Simulation summary

With r²SCAN, we obtain for HfPd2Au [P4/mmm] a unit-cell parameter a of 3.447 Å, a lattice parameter c of 5.707 Å, a density ρ of 14.40 g/cm3, a mean nearest-neighbor separation of 2.820 Å and a smallest interatomic separation of 2.816 Å.
Calculations on a Mn_Co center in V-Co-Pt compound VCo2Pt [P4/mmm] (1 in 16) with r²SCAN (remark: doubtful) yield a unit-cell parameter a of 3.691 Å, a lattice parameter c of 3.683 Å, a mean dopant–neighbour distance over the 12 closest atoms of 2.642 Å and an atomic volume change ΔΩ/Ω0 of 1.058 %.